DFT results

The (110) surface of Ca4ZnAl (space group P4/mmm) (5.2 Å film) was studied in MACE-MPA-0 (machine-learned potential), where its surface energy equals 0.53 J/m2.

The (001) surface of Sc3Se (space group Cmcm) (4.2 Å film) was studied in MACE-MPA-0 (machine-learned potential), where its surface energy equals 1.32 J/m2.